Calculated properties

mBEEF run on InSn2Te3 in P-3m1 finished: ΔHf = -0.24 eV per atom
DSH run on AlB4N5 in I-4, under biaxial strain of +4.5% in the (001) plane, other dimensions fixed finished: theoretical Eg^dir = 6.985 eV